Calculated properties

Q: What does r2SCAN give for O on As's site next to Si on Ga's site in zinc-blende GaAs (F-43m) (charge +2, Cs symmetry, local vibrational mode: the 2nd highest of 4)?
A: The change in harmonic wavenumber when the defect's silicon-28 atom is replaced by silicon-30 is -10.7 1/cm and the harmonic ¹⁶O → ¹⁸O isotope shift for the defect O atom is -1.4 1/cm.

Task: estimate the HSE06 result for a (V_N + 2H) defect near the interface of Al2O3 with the GaN(0001) substrate (1.5 Å deep in GaN, interface 1, Ga-face (0001) GaN/Al2O3) (remark: one site in one model; this method missed its lab check).
Answer: A_iso(69Ga) of the atom with the highest spin population, q = -2 1216.3 MHz

Task: estimate the PBE0-D3(BJ)//ωB97X-D3(BJ) result for the reactant adduct in the vapor-phase ligand-exchange step WH2Cl3 + BH3 → WH3Cl2 + BH2Cl (2S+1 = 2) (remark: not checked against measurements; a structure keeps a stray imaginary mode; strong spin-orbit coupling is left out).
Answer: H(298 K) − ΣH(free reactants, 298 K) -130.0 kJ mol⁻¹

Task: estimate the TASK result for C at the N site near the interface of pseudomorphic Al0.25Ga0.75N on a GaN(0001) substrate (3.6 Å into the Al0.25Ga0.75N from interface 1, the Ga face, (0001), of GaN against Al0.25Ga0.75N) (remark: one site in one model; one charge is only metastable; the same calculation in HSE06 missed its lab check).
Answer: energy of the +1/0 transition level relative to the valence-band edge of GaN -0.09 eV

Task: estimate the HISS result for the As_Si-Al_Si associate in α-quartz SiO2 (N↑ − N↓ equivalent to 1 μB at q = +1 and 0 μB at q = 0) (remark: such values missed their lab check).
Answer: emission FWHM at 0 K for electron capture in charge state +1 0.79 eV

Q: What does optB86b-vdW give for a single PtSe2 sheet on a polar monolayer Al2Se3 substrate of the α-In2Se3 structure type (1×1/1×1 stacking, polar layer strained to match, polarization pointing toward PtSe2 on its tetrahedral side) (remark: not checked against measurements; sensitive to the choice of valence shells)?
A: The interlayer E_bind is 20.60 meV Å⁻² and the distance from the top atomic plane of the lower layer to the bottom atomic plane of the upper layer is 3.150 Å.

Q: What does HSE06 give for the Va_Al-Mg_Al associate in wurtzite AlN (P63mc) (total magnetic moment 2 μB for q = +2 and 1 μB for q = +1, metastable configuration at q = +1) (remark: the same atoms are lower as another defect; one charge is never the lowest (negative U); from an extrapolated curve; such values missed their lab check)?
A: The Franck–Condon shift dFC in charge state +2, from the geometry of charge state +1 is 0.78 eV and the Huang–Rhys factor S for relaxation in charge state +2 from the geometry of charge state +1 is 11.

Task: estimate the r2SCAN result for BaF2 (Fm-3m) (fluorite-type structure, in shear on (001) along [100], other stresses relaxed) (remark: this method missed its lab check; in r2SCAN an instability sets in before the peak).
Answer: ideal shear strength (first maximum of the true stress) 7.91 GPa and τ_ideal/G 0.300

Q: What does r2SCAN give for a Ga atom (with a share of the trapped electrons; neighbours O at 1.86, 1.87 and 2.00 Å; nearest metal Ga at 2.47 Å; 1.52 Å from the defect) at an O vacancy (charge 0; the missing O was bonded to 3 Ga; nearest metals Ga at 1.5 Å, Ga at 1.7 Å, Ga at 2.5 Å, Ga at 3.3 Å and Ga at 3.5 Å) in amorphous phase of In-Ga-Zn-O with 1:4:1 cation stoichiometry (remark: a learned potential made the glass)?
A: The ns(defect) − ns(no defect) within the same atom's sphere is 0.09.

Task: estimate the HSE06 (partly with r2SCAN force constants) + T-matrix result for Na_Al in sapphire (Al2O3) (in the q = -2 charge state) (remark: not checked against measurements; the defect's scattering is probably a little low; a charged defect's resonance can depend on the cell's size).
Answer: lowest resonant phonon-scattering frequency, sharp or broad, from the scattering phase shifts 7.4 THz

Task: estimate the r2SCAN+rVV10 result for Rh(100) + 3.5 I/nm² (adsorbed on the bare surface) (simulation cell with a 1.15 nm² cross-section parallel to the surface) (remark: its electronic state is in doubt; r2SCAN+rVV10's magnetism here may be an artefact).
Answer: avg. Bader partial charge, added I on 4 Rh -0.08 e and mean bonded I-Rh interatomic distance, added I attached to 4 Rh 2.692 Å

Q: What does ωB97X-D3(BJ) give for the reactant complex of the gas-phase abstraction Ir(EtCp)(CO)2 + Cl → Ir(cyclo[C(CHCH3)CHCHCHCH])(CO)2 + HCl (doublet)?
A: The carbon–hydrogen distance for the bond that the reaction cleaves is 1.10 Å, the C-H Mayer bond order (bond broken by the reaction) is 0.92, the d(Cl–H) for the bond formed by the reaction is 2.75 Å and the Mayer bond order (MBO) of the Cl–H bond created during the reaction is 0.02.